Calculated properties

* CuSiAsS (R3m), hole carriers: HSE06+SOC thermoelectric power (TEP) at 300 K with doping of 1e+18 per cubic centimetre 515 uV/K, thermoelectric power (TEP) at 300 K with doping of 1e+19 per cubic centimetre 318 uV/K, thermoelectric power (TEP) at 300 K with doping of 1e+20 per cubic centimetre 139 uV/K, thermoelectric power (TEP) at 300 K with doping of 1e+21 per cubic centimetre 35 uV/K
* BiCoF6 (P-1): r2SCAN+U (remark: without LO-TO splitting) highest phonon wavenumber at q = 0 (without LO–TO splitting) 554 cm^-1
* Gd3BiO7 (Cmcm), at 300 K: DFT (r2SCAN) frequency ω at which the normalized cumulative κL reaches 50% 47 cm^-1, frequency ω at which the normalized cumulative κL reaches 90% 288 cm^-1
* YIn3S6 (P21/m), at 600 K: DFT (r2SCAN) wavenumber below which modes carry 50% of the heat in a polycrystal with 100 nm grains 45 cm^-1, wavenumber below which modes carry 90% of the heat in a polycrystal with 100 nm grains 146 cm^-1